First-principles data

We ran HSE06 on HgZnAs2P2 (C2, monoclinic) (ordered, space group C2, 50% unlike pairs) (remark: doubtful: it includes the strain energy of another functional's geometry) and found that its energy relative to the C2 order with 67% unlike pairs is 5.381 meV/atom.
We ran PBEsol on RbLiH2Br2Cl2 (C2) (C2 order with 22% unlike pairs) and found that its energy relative to the C2 order with 67% unlike pairs is 4.293 meV/atom.
We ran PET-OMat-S+D3(BJ) (machine-learned potential) on Mg2SiGeP2As2 (P1, triclinic) (ordered, space group P1, 50% unlike pairs) and found that its energy relative to the C2 order with 67% unlike pairs is 3.915 meV/atom.